Simulation summary

the reaction Si3H8* → SiH3SiH2* + SiH3* on Ni-terminated δ-Ni2Si(100) (axes b < a < c) precovered with 13.4 Si per nm² (1.05 nm² cell) was studied in rev-vdW-DF2 (remark: the surface itself rearranges), where its breaking Si–Si bond length in the transition state equals 2.63 Å, its transition-state imaginary-mode wavenumber with immobile slab atoms, sign dropped equals 88 cm⁻¹, its q_ads(TS), net Bader charge equals -0.08 e and its zero-point energy contribution to the forward activation barrier equals -0.07 eV. Within rev-vdW-DF2, scission of Si3H8* into SiH3SiH2* and SiH3* on Si-terminated TiSi2 (111) in the C54 structure, precovered with 4.4 CH3CH(CH3)O per nm² (surface cell area 1.36 nm²) (remark: the layer has a lower arrangement that the search missed; the saddle has no imaginary mode on a rigid slab; the surface itself rearranges; counts from the reactant's rearranged layer; the top may be too high, as its layer is in a higher form than the reactant's; the search may have missed a lower arrangement of the layer) is found to have a breaking Si–Si bond length in the transition state of 2.98 Å, a q_ads(TS), net Bader charge of -0.36 e and a zero-point energy contribution to the forward activation barrier of 0.02 eV. Si2H6(ads) → 2 SiH3(ads) on Ru(10-15) with 5.9 preadsorbed Si atoms per nm² (surface cell area 1.35 nm²) was studied in rev-vdW-DF2, where its breaking Si–Si bond length in the transition state equals 3.01 Å, its transition-state imaginary-mode wavenumber with immobile slab atoms, sign dropped equals 146 cm⁻¹, its q_ads(TS), net Bader charge equals 0.23 e and its zero-point energy contribution to the forward activation barrier equals -0.01 eV.